| Crystal | Symmetry | Case | Method | Remark | Result |
|---|---|---|---|---|---|
| AlH(CH3)2 adsorbed on Al-terminated θ-CuAl2(001) precovered with 2.2 acac per nm² | - | 1.83 nm² cell, acac: acetylacetonate | optB88-vdW//rev-vdW-DF2 | the same calculation in rev-vdW-DF2 missed its lab check on clean surfaces; the surface itself rearranges; the layer rearranges into a lower form than its reference; the clean surface's cell may differ in width | ΔE_ads relative to the clean surface (positive = weaker adsorption) 0.11 eV |
| gaseous SiMe3(Me-amd) | - | name: (N,N'-dimethylacetamidinato)trimethylsilane | ωB97M-V//ωB97X-D3(BJ) | - | weight of N-centered 2p orbitals in the vertical-ionization hole orbital 80 %; weight of H-centered 1s orbitals in the vertical-ionization hole orbital 10 %; weight of C-centered 2p orbitals in the vertical-ionization hole orbital 8 %; r_rms of the orbital vacated on vertical ionisation 1.9 Å |
| polar orthorhombic (Pca21) ZrO2 with Mg on 3.12% of the cation sites and compensating vacancies on 1.56% of the O sites | - | in-plane cell vectors of the polar phase's (111) plane scaled by 0% biaxial strain, own orientation of lowest energy, one special quasi-random Zr31MgO63 cell | DFT (r2SCAN) | not checked against measurements | pseudocubic short-axis length 5.075 Å; median of the three pseudocubic lattice parameters 5.105 Å; long-axis lattice parameter of the pseudocubic cell 5.280 Å |
| amorphous mixed oxide of indium, gallium and zinc in the atomic proportions 3:1:2 | - | Zn atom (bonded to 4 O; 3.60 Å from the defect) at interstitial H (charge +1; as a hydroxyl; nearest metals Zn at 2.3 Å, Zn at 2.3 Å, In at 2.6 Å, In at 2.9 Å and In at 3.0 Å) | LAK on r2SCAN geometries | such values missed their lab check; a learned potential made the glass | ⁶⁷Zn NMR quadrupolar coupling parameter C_Q 23.0 MHz |
| a 4-atom Ru cluster on monolayer h-BN | - | lowest form found, unreacted with the surface | r2SCAN+rVV10 | this method missed its lab check | cluster binding energy per atom vs. separated adatoms on the surface (positive = bound) 2.09 eV; energy to remove one atom from the cluster as an isolated adatom 3.08 eV; E/atom above the bulk metal 3.69 eV; mean adsorption energy per atom relative to free atoms (positive = exothermic) 2.98 eV; fragmentation energy into adsorbed clusters of 2 and 2 atoms 4.01 eV |
| amorphous indium-zinc oxide (1:3 In:Zn) | - | Zn atom (bonded to 4 O; 2.90 Å from the defect) at interstitial H (charge +1; as a hydroxyl; nearest metals Zn at 2.4 Å, Zn at 2.4 Å, Zn at 2.5 Å, Zn at 2.9 Å and Zn at 2.9 Å) | DFT (r2SCAN) | such values missed their lab check; a learned potential made the glass | ⁶⁷Zn NMR quadrupolar coupling parameter C_Q 32.8 MHz; quadrupolar asymmetry parameter ηQ 0.22 |
| 4H-SiC | P6_3mc | Y_Si, site 2a, first coordination shell 4 × C, average site–C distance 1.88 Å | DFT (r2SCAN) | - | QTAIM charge of the Y atom with the defect in the +1 charge state 1.86 e; QTAIM charge of the Y atom with the defect in the 0 charge state 1.83 e; QTAIM charge of the Y atom with the defect in the -1 charge state 1.82 e |
| SiGe (F-43m) with Bi on 3.12% of the Si sites (7.3×10²⁰ cm⁻³) | - | ordered alloy, periodic array of neutral dopants, at the undoped r2SCAN lattice, no spin-orbit coupling | HSE06 on r2SCAN geometries | not checked against measurements | EF − EC (undoped host with the same number of electrons in jellium) 0.244 eV |
| Si_Hf substitutional defect in the TiN(001)/m-HfO2(010)/TiN(001) heterostructure with 7.5 O/nm² in excess | - | monoclinic HfO2 region, 3.4 Å away from the last atomic plane of the electrode at interface 1, bonded to 7×O, 9.4×10¹³ cm⁻² | hybrid DFT (HSE06) | one site in one model; the defect moves or rebonds away from this site; includes a wider rearrangement of the stack; a hybrid's energy for a metal is a doubtful reference; not checked against measurements | ΔEf at EF = EF(electrode), w.r.t. Si and hcp-Hf 3.56 eV |
| bond scission of adsorbed MoO(OH)I2 that gives MoO2I2* and H* on molybdenum (110) | - | - | rev-vdW-DF2 | this method missed its lab check | activation energy from the adsorbed reactant 0.57 eV |
| sinoite (Si2N2O) | - | V_N, charge -2, spin 1/2, about C1 symmetry, nucleus: N with 3 Si at 1.68 to 1.88 Å, 1.88 Å from the atom with the most spin | PBEsol on HSE06 geometries | - | isotropic hyperfine parameter A_iso of ¹⁴N 37.9 MHz; ¹⁴N anisotropic hyperfine constant b (A∥ = a + 2b) 1.65 MHz; ¹⁴N nuclear quadrupole coupling constant -1.81 MHz; spin-up minus spin-down electron count in the atom's Voronoi cell 0.050 electrons |
| otherwise H-covered Si(001)-2×1 | - | reaction SiH2Cl* → SiH* + HCl(g) (elimination from an adsorbed fragment; the group's Cl leaves with one of its own H atoms) at the two atoms of one dimer (Si-SiH2Cl and Si-H), 2.36 nm² cell | ωB97M-V//r2SCAN+rVV10 | not checked against measurements | E_rxn to fully separated products 2.85 eV; reaction energy with products still adsorbed 2.66 eV; E_des of the gaseous product 0.19 eV |
| single O2 molecule in an interstitial position in amorphous 2:1 In-Zn oxide | - | relative to O2 gas with EF at the conduction band minimum, for a void-adjacent site whose q = 0 configuration is triplet O2 with neither O metal-bound | DFT (r2SCAN) | a learned potential made the glass; not checked against measurements, and a related check on crystals missed; without dispersion; one site in one model | formation energy at charge 0 0.88 eV; formation energy at charge -1 0.21 eV; formation energy at charge -2 -0.18 eV |
| monoclinic HfO2 | - | N_i, charge +2, spin 1/2, about C1 symmetry, nucleus: Hf with 7 O at 2.03 to 2.43 Å, 3.28 Å from the atom with the most spin | hybrid DFT (HSE06) | the isotropic part lacks core polarization | isotropic hyperfine coupling constant of ¹⁷⁷Hf 10.1 MHz; ¹⁷⁷Hf anisotropic hyperfine parameter b (A∥ = a + 2b) 1.19 MHz |
| methylated amorphous SiO2 as a model for SiOCH, with 2.8 Si–CH3 nm⁻² and 1.4 OH nm⁻² | - | butylamine adsorbed, surface cell area 1.45 nm² | optB88-vdW//r2SCAN+rVV10 | not checked against measurements; one patch of a glass that a learned potential made; the slab may have a lower form | molecular ΔE_ads (negative for binding) -1.24 eV |
| β-Si3N4(0001) with 6.0 NH2 and 6.0 NH per nm² | - | band of the Si-N stretch of NH2 bonded to Si (mixed with the motion of the slab's own bonds; 3 modes per cell) at the reacting site before the step N-H* + Hf(OMe)4 → N-Hf(OMe)3* + MeOH, 1.5 nm² cell | rev-vdW-DF2 | such values missed their lab check in r2SCAN+rVV10 | mean harmonic wavenumber weighted by IR intensity 811 1/cm |
| Au | Fm-3m | O migration by the interstitial mechanism, at the highest saddle for diffusion in three dimensions, O next to 6 Au | DFT (r2SCAN) | - | O Bader charge -0.87 e; O Bader volume 9.3 Å^3 |
| the gas-phase dissociative ionization e⁻ + RhCp(CO)(CNMe) → Rh(CO)(CNMe) + Cp⁺ + 2 e⁻ | - | CNMe: methyl isocyanide | r2SCAN-D4//ωB97X-D3(BJ) | not checked against measurements | thermodynamic threshold energy at 0 K 11.84 eV |
| SiHF_ad → SiH_ad + F_ad on δ-Ni2Si (100) (Ni-terminated, axes b < a < c) | - | - | harmonic transition-state theory on rev-vdW-DF2 | this method missed its lab check on barriers | log10 k_fwd (s⁻¹) at 200 °C -1.7; log10 k_fwd (s⁻¹) at 300 °C 0.8; log10 k_fwd (s⁻¹) at 400 °C 2.6; 300 °C reverse rate constant per site at unit coverages, log10(k/s⁻¹) 6.4 |
| an interstitial O2 molecule in amorphous Ga-Zn oxide (Ga:Zn = 5:1) | - | charge 0, as a triplet O2 molecule, with O bonded to no metal, and O bonded to no metal | DFT (r2SCAN) | a learned potential made the glass | d(O–O) 1.203 Å; largest harmonic vibrational wavenumber with only the defect atoms free to move 1589 1/cm; mean atoms-in-molecules (AIM) charge of that oxygen -0.05 e |
| oxygen vacancy (V_O) in the vicinity of the β-Ga2O3(-201)/amorphous Al2O3 interface | - | 1.1 Å into the β-Ga2O3 from interface 1 | HISS | one site in one model; the same calculation in HSE06 missed its lab check | (+2/0) CTL referenced to the VBM of β-Ga2O3 3.12 eV |
| O vacancy with added H and F near the interface of amorphous Al2O3 on amorphous InGaZnO4 | - | at a depth of 0.4 Å in amorphous Al2O3 from interface 2 | DFT (r2SCAN) | one site in one model; includes a wider rearrangement of the stack; an unsure charge correction; a lower structure may be missing; not checked against measurements | binding energy (positive if bound) relative to a free H atom and a free F atom (charge +2 before and after) 8.24 eV; binding energy (positive if bound) relative to a free H atom and a free F atom (Fermi level at the VBM of amorphous InGaZnO4) 8.24 eV; binding energy (positive if bound) relative to a free H atom and a free F atom (Fermi level at mid-gap of amorphous InGaZnO4) 8.24 eV; binding energy (positive if bound) relative to a free H atom and a free F atom (Fermi level at the CBM of amorphous InGaZnO4) 8.24 eV |
| Pt2CuAl | P4/mmm | - | PBEsol + Boltzmann transport with electron-phonon scattering | the same calculation in r2SCAN missed its lab check | a-axis phonon-limited resistivity at 295 K 12.3 micro-ohm cm; phonon-limited electrical resistivity along c at 295 K 9.86 micro-ohm cm; 295 K lattice-scattering resistivity ρph (harmonic mean over the three principal axes) 11.4 micro-ohm cm; phonon-limited electron mean free path at 295 K, calculated as ρλ divided by the phonon-limited resistivity 18.7 nm |
| V_S near the a-HfO2/1L-MoS2 interface | - | 1.5 Å into the monolayer MoS2 from interface 2, at a site bonded to 3 Mo, Fermi level at the VBM of monolayer MoS2, against orthorhombic S8 | HSE06+D3(BJ) | one site in one model; a broken-symmetry spin state; not checked against measurements | formation energy of the defect with charge q = -1 4.98 eV |